DFT results

Calculations on H2O adsorbed on a full inhibitor layer of butylphosphonic acid (bound by BuPO3H2 + OH* → PC4H10O3* + H2O; 3.3 per nm²) on amorphous HfO2 with 6.7 OH per nm² (1.19 nm² cell) with r2SCAN+rVV10 (remark: includes a rearrangement of the surface; one patch of a glass that a learned potential made) yield a minimum O(molecule)–Hf(surface) distance of 2.22 angstrom, a minimum H(molecule)–O(surface) distance of 1.46 angstrom, a minimum H(molecule)–P(surface) distance of 2.56 angstrom, a Δd_max(O–H)/d_0 upon adsorption of 7 % and a net QTAIM (Bader) charge of the adsorbed species of -0.01 e.